crystal & functional & work of separation [J/m²] & work of adhesion (at most twice the metal's surface energy) [J/m²] & contact angle [degrees] & spacing [Å] \\
\hline
Nb-terminated NbB$_2$ (0001)/Ag (111) interface & r²SCAN+rVV10 & 3.12 & 2.48 & 0 & 2.50 \\